rhombohedral perovskite LaGaO3, point defect Ti_Ga, 25% Ti by HSE06 -> theoretical maximum gap around the Fermi energy 3.193 eV, theoretical ε(lowest unoccupied) − ε(highest occupied) 2.588 eV, cell spin magnetic moment 1 μ_B, maximum local spin moment 0.724 μ_B [measured: undoped LaGaO3 (orthorhombic perovskite, Pnma): band gap = 4.4 eV]
RuPt2Ni2Al5 intermetallic [P4mm, #99], point defect Va_Pt (q = 0) (next to 8 Al, 1 Ni, 4 Pt and 1 Ru), 40-atom cell, from the pure elements by optB86b-vdW (remark: doubtful: it includes the strain energy of another functional's geometry) -> E_form 1.84 eV
FeSi-type PtAl by TM -> density of states N(E) averaged over approximately EF ± 0.4 eV 0.243 states/eV per atom
Cu2ZnAl2 [Pmmn] by SevenNet-l3i5 (machine-learned potential) -> V/N 14.8 A^3/atom
Ti2CuSn [P4/mmm], Pt substituting for Cu, 1 in 8 by r2SCAN+SOC -> density of states N(E) averaged over approximately EF ± 0.4 eV 0.954 states/eV per atom
ZrICl [C2/m, #12], point defect Br_Cl, 8.33% Br by r2SCAN+D3(BJ) -> theoretical maximum gap around the Fermi energy 0.631 eV, theoretical ε(lowest unoccupied) − ε(highest occupied) 0.631 eV
Ca4PAsBr2 [P2/m, #10], point defect Va_Ca (q = 0) (next to 1 As, 3 Br and 2 P), 32-atom cell, from the pure elements by PET-OMat-S (machine-learned potential) -> E_form 4.38 eV
Hf2CN4 [P-3m1], (11-20) surface, 5.3 Å film by optB88-vdW -> ionisation energy 5.12 eV